We ran r2SCAN+rVV10 on rev-vdW-DF2 geometries on an ordered monolayer of the carboxylic acid C12H25NO2 (R-COOH → RCOO* + ½ H2, R = 11-aminoundecyl) on clean copper (111) surface (3.64 molecules per nm², 1 per cell) (remark: this kind of calculation missed its lab check; such changes were mostly too negative) and found that its work-function modification Δϕ due to the coating is -1.60 eV.

When an ordered monolayer of the phosphonic acid C10H6F17O3P (R-PO(OH)2 → RPO3H* + H*, R = 1H,1H,2H,2H-perfluorodecyl, H* on a surface anion) on HfO₂(001) (monoclinic, clean surface) (3.79 molecules per nm², 1 per cell) is calculated with rev-vdW-DF2 (remark: this kind of calculation missed its lab check; such changes were mostly too negative; includes a rearrangement of the surface), the surface-dipole contribution to the work function change on coating (vacuum-level step, no band bending) is 0.12 eV.